Simulation summary

Ag3TbTe3 (space group R-3), (2-1-16) facet by r2SCAN+rVV10 => γ_surf 0.51 J m⁻²
V2BC (space group Cmcm), (101) facet by r2SCAN meta-GGA => γ_surf 2.35 J m⁻²